Computed values

crystal; symmetry; case; functional; remark; result; experiment
AgAuYTlO4; P3m1; 1 + 1 superlattice; DFT (PBEsol); -; average volume per atom 16 Å^3/atom; -
TiGe; F-43m; -; MACE-MPA-0 (machine-learned potential); -; average volume per atom 26 Å^3/atom; -
Re6GaIr; P4/mmm; 1 + 1 superlattice; DFT (PBEsol); -; DOS near EF (about ±0.4 eV) 0.968 states/eV per atom; -
Ti2NbVSi3Pd; Pmm2; 1 + 1 superlattice; optB86b-vdW; doubtful: it includes the strain energy of another functional's geometry; E_form -0.5 eV/atom; -
Cs4PdPtC4; P-3m1; 1 + 1 superlattice; rSCAN; doubtful: it includes the strain energy of another functional's geometry; E_form -0.1 eV/atom; -
Al2O3 (alumina); Cmc2_1; -; HSE06 hybrid DFT; -; computed band gap 6.0 eV; Al2O3 (phase not stated): band gap 8.7 eV (approximate value)
Cu2ScGaO4; P-3m1; 1 + 1 superlattice; DFT (PBE); -; effective mass of electrons 0.48 m_0; -
Sc2CdHgIn2C4; P-4m2; 2 + 2 superlattice; DFT (PBE); -; average volume per atom 18 Å^3/atom; -
PtS2 (platinum disulfide); -; two-dimensional structure; DFT (PBE); -; ionization potential 6.4 eV; -
MnS2 (manganese disulfide); -; two-dimensional structure; r2SCAN meta-GGA; not the ground state; ionization potential 5.8 eV; -
Pd2SnPtTe4; P-1; 2 + 2 superlattice; PET-OMAD-S (machine-learned potential); -; average volume per atom 24 Å^3/atom; -
SiSn; P-6m2; -; GFN1-xTB (tight binding); -; average volume per atom 27 Å^3/atom; -
NbS2; -; sheet, two layers, turned 180°, S over a hollow; DFT-LDA; -; DOS near EF (about ±0.2 eV) 0.818 states/eV per atom; -
TaSbNb2C2S2; Pmn21; 2 + 2 superlattice; DFT (PBEsol); -; computed band gap 0.0 eV; -
ZnCdHg4S2Te4; P3m1; 1 + 1 superlattice; PET-MAD-S 1.6 (machine-learned potential); -; E_form -0.3 eV/atom; -
WMoSe2Te2; P3m1; -; r²SCAN+rVV10; -; mh* (harmonic average over directions) 1.052 m_0; -
InGaAl2N4; Pm; 2 + 2 superlattice; DFT (PBE); -; "mass density 5.027 g/cm3; average nearest-neighbor distance 1.936 angstrom; a-axis length 5.687 angstrom; lattice parameter b 3.248 angstrom; cell length c 10.54 angstrom; angle between the a and c axes of the conventional cell 90.13 deg"; -
InGaTe2; -; two-dimensional structure, two layers, parallel, Te over Ga; PBE0+D3(BJ)-ATM; doubtful; electron affinity χ 3.5 eV; -
InGaSbAs; R3m; -; PET-OMAD-S (machine-learned potential); -; E_form -0.2 eV/atom; -
ZrSnSe2S2; P3m1; 4 + 4 superlattice; DFT-LDA; -; average volume per atom 23 Å^3/atom; -
In3GaAs2P2; R3m; 1 + 1 superlattice; PBE+D3(BJ); -; average volume per atom 26 Å^3/atom; -
TaSe2 (tantalum diselenide); -; two-dimensional structure, two layers, turned 180°, Se over Se; PBE+D3(BJ); -; electron work function 5.4 eV; -
Al2AsP; Pmmn; 4 + 4 superlattice; DFT (PBE); -; "mass density 3.800 g/cm3; average nearest-neighbor distance 2.545 angstrom; a-axis length 3.638 angstrom; lattice parameter b 5.189 angstrom; cell length c 14.80 angstrom; average bond length from P to its 6 closest atoms 2.546 angstrom"; -
Pb3CdTe2Se2; Cm; 1 + 1 superlattice; DFT (PBEsol); -; E_form -0.4 eV/atom; -